formula & case & method & E$_{kin}$,⊥(SiF) at t = 103.3 fs [eV] & E$_{kin}$,⊥(SiF) at t = 131.8 fs [eV] \\
\hline
Si(100)-(2×1):H surface (one H per dimer atom) after substitution of F for H at 0.8 sites/nm² & recoil ejection of SiF from the surface, single trajectory, recoil energy 8.685 eV, whole SiF group kicked along the outward surface normal, 3 Si–Si bonds to the surface, group's Si atom 1.51 Å below the topmost atom, 1.18 nm² cell, 0 K & r2SCAN molecular dynamics & 0.91 & 0.62 \\